Calculations on the reaction AlMe2(OiPr) → AlMe(OiPr)* + Me* (AlMe2(OiPr) = isopropoxodimethylaluminium) on clean copper (111) surface (in-plane cell area 0.88 nm²) with r2SCAN+rVV10 (remark: not checked against measurements) yield a reaction energy (from the separated reactants to the adsorbed products) of -1.48 eV.
With optB88-vdW//r2SCAN+rVV10, we obtain for the reaction O-H* + Ru(chd)(CO)3 → O-Ru(CO)3(chd·H)* (Ru(chd)(CO)3 = tricarbonyl(1,3-cyclohexadiene)ruthenium) on amorphous Al2O3 with 7.2 OH per nm² (1.11 nm² cell) (remark: not checked against measurements; one patch of a glass that a learned potential made; the slab has a lower form) a reaction energy (from the separated reactants to the adsorbed products) of -0.03 eV.
With RPBE//rev-vdW-DF2, we obtain for the reaction cyclo[C(CH3)CH2CH2CH2CH]* → cyclo[C(CH3)CH2CH2CHCH]* + H* on Sc/Si-terminated ScSi(010) (axes c < a < b) (remark: not checked against measurements; the program warned about an electronic state) a reaction energy (each species adsorbed separately) of -0.14 eV.
Calculations on the reaction N-H* + Ru(EtCp)(NC4H4) → N-Ru(NC4H4)* + EtCpH (Ru(EtCp)(NC4H4) = (ethylcyclopentadienyl)(pyrrolyl)ruthenium) on AlN(0001), with NH2 on three in four of the top Al atoms and NH3 on the rest (1.00 nm² cell) with HSE06-D3(BJ)//r2SCAN+rVV10 (remark: not checked against measurements; a structure isn't fully relaxed; the polar slab has an unscreened field) yield a reaction energy (from the separated reactants to the separated products) of 2.01 eV and a desorption energy of the gaseous product of 2.09 eV.
Calculations on surface decomposition of CH2CH* to C2H2* + H* on the Si termination of Mo5Si3(110) with r2SCAN+rVV10//rev-vdW-DF2 (remark: not checked against measurements) yield a reaction energy (each species adsorbed separately) of -0.49 eV.
With rev-vdW-DF2, we obtain for the O-transfer step from adsorbed CCO to the Ir(211) surface, CCO* → C2* + O* (remark: not checked against measurements) a reaction energy (each species adsorbed separately) of -0.37 eV.
Calculations on *ScHI2 → *ScI2 + *H on the Al/Sc-terminated Al3Sc(111) facet with optB88-vdW//rev-vdW-DF2 (remark: this method puts whole depositions too far uphill) yield a reaction energy (each species adsorbed separately) of -0.05 eV.
Calculations on the reaction Ru(tmm)(CO)3 → Ru(tmm)(CO)2* + CO (Ru(tmm)(CO)3 = tricarbonyl(trimethylenemethane)ruthenium) at a full inhibitor layer of butanethiol (bound by BuSH + OH* → C4H9S* + H2O; 3.1 per nm²) on amorphous Ta2O5 with 4.7 OH per nm² (1.27 nm² cell) with rev-vdW-DF2//r2SCAN+rVV10 (remark: not checked against measurements; one patch of a glass that a learned potential made; the slab has a lower form) yield a reaction energy (from the separated reactants to the adsorbed products) of 1.10 eV and a reaction energy (from the separated reactants to the separated products) of 1.11 eV.
With HSE06-D3(BJ)//r2SCAN+rVV10 with a CCSD(T) cluster correction, we obtain for the etch step (*Si)3Si• + Br2(g) → (*Si)3SiBr + Br(g) (the dangling bond taking Br from Br2) on slab of Si(111) whose top-layer atoms are each capped with one H (A_cell = 1.15 nm²) (remark: not checked against measurements; without the halogen atom's spin-orbit coupling) a reaction energy (from the separated reactants to the separated products) of -1.69 eV.
With RPBE//rev-vdW-DF2, we obtain for the elementary step HI* → H* + I* on the Al-terminated (110) surface of γ-phase TiAl (remark: not checked against measurements) a reaction energy (each species adsorbed separately) of -1.58 eV.
Calculations on the reaction [C6H5N]H* + HfCp(NMe2)3 → [C6H5N]Hf(C5H5)(NMe2)2* + HNMe2 (HfCp(NMe2)3 = (cyclopentadienyl)tris(dimethylamido)hafnium) at a full inhibitor layer of aniline (bound by aniline + OH* → C6H6N* + H2O; 4.2 per nm²), less one molecule per cell, on a-HfO2 (6.7 OH/nm²) (in-plane cell area 1.19 nm²) with r2SCAN+rVV10 (remark: not checked against measurements; one patch of a glass that a learned potential made; the separated products may be too high) yield a reaction energy (from the separated reactants to the separated products) of 0.07 eV.
With ωB97M-V//r2SCAN+rVV10, we obtain for the reaction O-H* + Mo(C6H6)2 → O-Mo(C6H6)(C6H6·H)* on a-SiO2 (4.1 OH/nm²) (in-plane cell area 1.45 nm²) (remark: not checked against measurements; a structure isn't fully relaxed; one patch of a glass that a learned potential made; the slab has a lower form) a reaction energy (from the separated reactants to the adsorbed products, with the surface annealed) of -0.94 eV.